Q: What does r2SCAN give for Cu2SbTe (P-6m2)?
A: The resistivity times mean free path, ρλ (along c) is 7.823 10⁻¹⁶ Ω m².

Q: What does PBEsol give for TiNbB4 (P6/mmm)?
A: The resistivity times mean free path, ρλ (along c) is 8.806 10⁻¹⁶ Ω m².

Task: estimate the r2SCAN result for Ni2MgP2 (I4/mmm).
Answer: resistivity times mean free path, ρλ (along c) 8.483 10⁻¹⁶ Ω m²

Q: What does r2SCAN give for PdBaSi3 (I4mm)?
A: The resistivity times mean free path, ρλ (along c) is 23.84 10⁻¹⁶ Ω m².